Simulation summary

* TiPtSe₂Te₂ (Pm): r²SCAN+rVV10 density of states within about 0.4 eV of the Fermi energy 0.227 states/eV per atom